Simulation summary

1. B2CaInO6 in R-3, rhombohedral, C_B center, 1 in every 8 substituted: hybrid DFT (HSE06) substitution energy E_sub -0.16 eV